1. Ba2Zn3F10 in C2/m: DFT-r2SCAN atomic volume 13.6 Å³ per atom
2. cubic barium fluoride in Fm-3m, spin-unpolarized: DFT-r2SCAN density ρ 4.90 g/cm3, cohesion energy 5.43 eV per atom [measured: BaF2 (Fm-3m): density 4.89 g/cm³ (undoped), cohesive energy 5.297 eV per atom]
3. Cd4BeSe5 in I-4: DFT (LDA) density ρ 5.79 g/cm3, decomposition energy ΔE_d (compound minus competing phases) 13 meV per atom
4. La2(CN2)NCl in Cmmm: r²SCAN+rVV10 compression modulus 81 GPa
5. LiTaTeO6 in R3: DFT-PBEsol density ρ 6.67 g/cm3, decomposition energy ΔE_d (compound minus competing phases) -15 meV per atom
6. Ba2CaUO6 in P2_1/c: DFT-r2SCAN optical dielectric constant calculated with r2SCAN 3.97
7. Mg2VO3 in P-3m1: HSE06 (on a learned potential's structures, which DFT didn't relax again where its forces were small, with any size correction from that potential's own relaxations, and in HSE06's lattice) HSE06 migration barrier of interstitial Cu along the lowest-energy path 0.187 eV
8. Mg8CdZn3Te12 in P1: DFT-r2SCAN optical dielectric constant calculated with r2SCAN 5.74
9. K2CrO3 in C2/c: DFT-r2SCAN heat of formation -2.06 eV per atom
10. KGaSb4 in Pnma: r²SCAN+rVV10 density ρ 5.08 g/cm3, decomposition energy ΔE_d (compound minus competing phases) -27 meV per atom, cohesion energy 2.83 eV per atom
11. manganese chromite (MnCr2O4) in Fd-3m: r²SCAN+U heat of formation -2.34 eV per atom
12. Gd3Ni6In2 in Im-3m: DFT-r2SCAN modulus of rigidity 46 GPa, Young's modulus 118 GPa
13. CuAlSeS in Cc, (110) surface plane: DFT-r2SCAN surface formation energy 0.52 J m-2
14. ordered HgSe0.2S0.8 in R3m: DFT-r2SCAN atomic volume 26.7 Å³ per atom
15. Mg14HgFeSi8O32 in P-1: r²SCAN+U (remark: the magnetic order is undecided) largest atomic magnetic moment 3.49 Bohr magnetons, spontaneous magnetization 0.08 T, energy advantage of parallel spin alignment over the best alternative arrangement 0.0 meV per magnetic atom
16. Dy2InTe in Cmcm, neutral V_Te: r²SCAN+rVV10 (remark: 4f moments left out) M_tot(with vacancy) − M_tot(pristine) 0.00 Bohr magnetons
17. ordered PbTe0.5Se0.5 in R-3m: HSE06 with spin-orbit coupling where it matters, averaged at 300 K, over all directions HSE06 mean hole effective mass m_h* 0.07 mₑ
18. MnFe64Si63 in Pm-3m: DFT-r2SCAN cohesion energy 4.92 eV per atom
19. hexagonal manganese antimonide, (10-11) surface plane: DFT-r2SCAN workfunction 4.06 eV
20. Hf2Ta2C3 in C2/m, (31-1) surface plane: DFT-r2SCAN (remark: on (31−1), next to Hf and Ta) r2SCAN dissociative adsorption energy of H2O (adjacent fragments) -2.26 eV
21. Cs2ZnTe2 in Ibam, (010) surface plane: r²SCAN+rVV10 electron affinity χ from a semilocal functional 0.93 eV, ionisation potential from a semi-local functional 3.53 eV
22. AgMgGaSe3 in I-42d, neutral V_Ga, Ga-rich: r²SCAN+rVV10 formation enthalpy 4.24 eV
23. Cs16Ag8Sc7InBr48 in Fm-3m: HSEsol atomic volume 32.4 Å³ per atom
24. Sr3Ga2P4 in C2/c: the study of doping limits (r²SCAN, against HSE06's band edges) n-type doping limit below the CBM 0.06 eV, E_F − E_V at the p-type doping limit -0.25 eV